First-principles data

Calculations on HfRuIr2Ga2 [P-3m1, No. 164] with r2SCAN+rVV10 yield a ΔEf of -0.71 eV atom⁻¹. With DFT-r2SCAN, we obtain for LiSc3Zr4Tc16 [P3m1] a volume of 16.7 Å³ per atom. With DFT-HSE06, we obtain for SiS2 (silicon disulfide) [I-43m, No. 217] a calculated energy band gap of 4.49 eV. Calculations on WMoO4 [Cmmm, No. 65] with r2SCAN+U yield a ρ of 8.08 g cm⁻³ and an energy above the convex hull of competing phases of -52 meV per atom. Calculations on BaPd2P2 [I4/mmm] with DFT-r2SCAN yield a calculated energy band gap of 0.00 eV. Calculations on (SF3)(BF4) (trifluorosulfonium tetrafluoroborate) [P6_3mc, No. 186] with the Bethe-Salpeter equation for an X-ray absorption spectrum (on r2SCAN's bands) yield a BSE absorption cross-section at the first S K-edge peak of 1.50 Mb. Calculations on MnSi3P5 [P1, No. 1] with DFT-r2SCAN yield a K0 of 121 GPa. Calculations on Hg8Mo3O13 [P2/c, No. 13] with r2SCAN+rVV10 yield a ρ of 8.74 g cm⁻³, an energy above the convex hull of competing phases of 28 meV per atom and a crystal binding energy relative to isolated atoms of 3.78 eV atom⁻¹. Calculations on Ca6Ta7N14 [R-3, No. 148] (wavelength: 555, thickness: 200) with DFT-PBEsol yield a minimum plasma energy over polarizations of 2.92 eV, an ωp,mid/ωp,max (principal values) of 1, a width of the transparency window above the lowest plasmon of 0.00 eV, a reflectivity at 555 nm of 29 %, a negative of the ratio of the real to the imaginary part of the permittivity at 555 nm of 0.00 and a perceptual lightness L* of 60. With r2SCAN's bands fitted to HSE06's (with spin-orbit coupling), we obtain for Cu2CdSiS4 [I-42m, No. 121] (temperature: 600, bands: hse06, doping: 21) a HSE06+SOC band gap of the bands used (negative for band overlap) of 2.29 eV. Calculations on LiRu7Rh4 [P-6m2, No. 187] with DFT-r2SCAN yield a shear modulus G of 117 GPa and an E of 302 GPa. Calculations on the Ti3Mn3GaGe2 (10-11) surface [P-62m, No. 189] with DFT-r2SCAN yield a surface energy σ of 1.96 J m⁻². With DFT-r2SCAN, we obtain for the YSiF (0 0 1) surface [P4/nmm, No. 129] an electron work function of 2.63 eV. With DFT-r2SCAN, we obtain for KZr5N6 [R-3m, No. 166] a K0 of 182 GPa. Calculations on VTcN4H4 [Pmma, No. 51] with DFT-r2SCAN yield a ρ of 4.33 g cm⁻³, an energy above the convex hull of competing phases of -17 meV per atom and a crystal binding energy relative to isolated atoms of 4.44 eV atom⁻¹. Calculations on BaW2O6 [C2/m] with Boltzmann equation in r2SCAN+U (remark: without scattering by spins) yield a ratio of maximum to minimum directional lattice thermal conductivity at 300 K from the Boltzmann transport equation with r2SCAN+U of 2.01, a minimum over directions of the lattice thermal conductivity κl at 300 K from Boltzmann transport using r2SCAN with a Hubbard U correction of 2.17 W/m-K and an average κ_lat (r2SCAN+U, 300 K) of 3.50 W/m-K.